formula; space group; functional; magnetic moment [μB per atom]
Cu5ScO4; P-3m1, #164; r²SCAN; 0.0